DFT results

monoclinic Sr₂CoO₆H₆ [P2₁/c, monoclinic] by DFT-HSE06 → high-frequency dielectric constant 2.89, refractive index 1.70, refractive index anisotropy (Δn) 0.007, sub-bandgap reflectance 0.067, electronic polarizability αe 13.2 Å³ per formula unit
orthorhombic Al₂EuS₄ [Cccm, orthorhombic] by r²SCAN and HSE06 → high-frequency dielectric constant 4.49, ε_ion 3.72, refractive index 2.12, refractive index anisotropy (Δn) 0.072, sub-bandgap reflectance 0.129, electronic polarizability αe 20.8 Å³ per formula unit
monoclinic V₂O₅ [Cc, monoclinic] by DFT-HSE06 → high-frequency dielectric constant 4.65, refractive index 2.16, refractive index anisotropy (Δn) 0.349, sub-bandgap reflectance 0.134, electronic polarizability αe 12.3 Å³ per formula unit; vs experiment: V2O5 (Pmmn): electronic permittivity 4, refractive index 2.42
tetragonal BiMnBaF [P4/nmm, tetragonal] by r²SCAN+rVV10 and PBEsol+U → high-frequency dielectric constant 8.39, ε_ion 5.92, refractive index 2.90, refractive index anisotropy (Δn) 0.676, sub-bandgap reflectance 0.237, electronic polarizability αe 17.0 Å³ per formula unit
orthorhombic AgNa₂As [Cmcm, orthorhombic] by DFT-HSE06 → high-frequency dielectric constant 8.99, refractive index 3.00, refractive index anisotropy (Δn) 0.792, sub-bandgap reflectance 0.250, electronic polarizability αe 15.8 Å³ per formula unit
Bi2InS4Cl [C2/m] by r²SCAN and r²SCAN+rVV10 → high-frequency dielectric constant 9.07, ε_ion 30.2, refractive index 3.01, refractive index anisotropy (Δn) 0.264, sub-bandgap reflectance 0.251, electronic polarizability αe 32.3 Å³ per formula unit
LiDyO2 [Pnma] by DFT-HSE06 → high-frequency dielectric constant 3.40, refractive index 1.84, refractive index anisotropy (Δn) 0.100, sub-bandgap reflectance 0.088, electronic polarizability αe 5.25 Å³ per formula unit
monoclinic SbB₃O₆ [C2, monoclinic] by DFT-r2SCAN → high-frequency dielectric constant 3.25, ε_ion 6.33, refractive index 1.80, refractive index anisotropy (Δn) 0.196, sub-bandgap reflectance 0.082, electronic polarizability αe 11.3 Å³ per formula unit
Ba2Ga2O5 [Imma] by DFT-HSE06 → high-frequency dielectric constant 3.94, refractive index 1.98, refractive index anisotropy (Δn) 0.033, sub-bandgap reflectance 0.109, electronic polarizability αe 15.3 Å³ per formula unit
CaMg2(SO4)3 [P63/m] by DFT-r2SCAN (remark: has imaginary modes) → high-frequency dielectric constant 2.44, refractive index 1.56, refractive index anisotropy (Δn) 0.007, sub-bandgap reflectance 0.048, electronic polarizability αe 17.2 Å³ per formula unit, highest polar LO phonon frequency 1295 1/cm
orthorhombic ZnBaS₂ [Pnma, orthorhombic] by r²SCAN and r²SCAN+rVV10 → high-frequency dielectric constant 5.29, refractive index 2.30, refractive index anisotropy (Δn) 0.058, sub-bandgap reflectance 0.155, electronic polarizability αe 13.7 Å³ per formula unit, highest polar LO phonon frequency 388 1/cm
tetragonal Cr₂La₂SrO₇ [I4/mmm, tetragonal] by DFT-HSE06 → high-frequency dielectric constant 4.60, refractive index 2.15, refractive index anisotropy (Δn) 0.037, sub-bandgap reflectance 0.133, electronic polarizability αe 19.9 Å³ per formula unit